Simulation summary

Q: What does RPBE give for an O vacancy near the interface of Si4O5N2 on Si(001) (0.3 Å into the amorphous Si4O5N2 from interface 1, total charge 0, reaction: Si-Si + H2S → Si-SH + H-Si) (remark: one path at one site in one model; not checked against measurements)?
A: The initial-state energy relative to the isolated neutral site and gas-phase H2S is 0.58 eV, the ΔE_TS vs. neutral site + H2S(g) is 2.85 eV and the E_FS − E(site⁰) − E(H2S, gas) is 1.02 eV.